Simulation summary

r²SCAN run on MoCrPt6 in P4/mmm finished: Cr NQCC (absolute value) = 5.62 MHz, max. NQR freq. (Cr) = 2.81 MHz
r²SCAN run on ZrTi₂Au in Ama2 finished: mean atomic volume = 18.1 Å³ per atom